At the PBEsol level, Li2MnCl4 (space group I-42m) (+2.4% biaxial strain in the (001) plane, other dimensions held) shows a maximum atom-resolved spin moment of 4.337 μB, a magnetocrystalline anisotropy energy (positive for an easy axis) of -0.003 meV/atom, a magnetocrystalline anisotropy energy density (positive for an easy axis) of -0.022 MJ/m³, a μ_orb of the most magnetic element of 0.003 μB, an energy difference ΔE with respect to the unstrained lattice of 1.363 meV/atom and an average in-plane stress (σ_xx + σ_yy)/2 (tensile > 0) of 0.523 GPa. According to HSE06, MoAs (space group Cmcm) has a density of electronic states g(E) within roughly 0.4 eV on either side of the Fermi level of 0.455 states/eV per atom. At the BEEF-vdW level, Hf3PtSe8 (space group P1) (Cm order) (remark: doubtful: a label or description may not fit the structure that was computed) shows a calculated bandgap of 0.21 eV. At the r2SCAN level, Mo3Al2 (space group P4/mbm) shows a density of electronic states g(E) within roughly 0.2 eV on either side of the Fermi level of 0.746 states/eV per atom.